orthorhombic GaZr$_{3}$N (space group Cmcm, no. 63), (001) slab, Zr-terminated, with N beneath | r2SCAN meta-GGA | work function 3.44 eV
monoclinic Al$_{6}$Sr$_{13}$Si$_{8}$O (space group C2/m, no. 12), (001) slab, Si-terminated, with Sr beneath | r2SCAN meta-GGA | work function 3.48 eV
tetragonal Ca$_{8}$Sb$_{5}$Te (space group I$\bar{4}$, no. 82), (301) slab, Ca-terminated, with Sb beneath | r2SCAN+rVV10 | work function 3.56 eV
rhombohedral CoFe$_{3}$Si$_{4}$ (space group R3, no. 146), (01$\bar{1}$2) slab, terminated by a half layer of Si, with FeSi and Co beneath | r2SCAN meta-GGA | work function 4.68 eV
MnAu2 (space group I4/mmm), (101) surface, ending in half a plane of Au over Mn | r2SCAN meta-GGA | work function 4.36 eV
B2 IrSc (space group Pm$\bar{3}$m, no. 221), (110) slab, IrSc-terminated, with IrSc beneath | r2SCAN meta-GGA | work function 4.18 eV
MoSi2-type CuHf$_{2}$ (space group I4/mmm, no. 139), (103) slab, CuHf2-terminated, with CuHf2 beneath | r2SCAN meta-GGA | work function 4.12 eV
monoclinic Bi$_{2}$AuAgBa (space group P2$_{1}$/m, no. 11), (001) slab, Ba-terminated, with Bi beneath | r2SCAN+rVV10 | work function 2.66 eV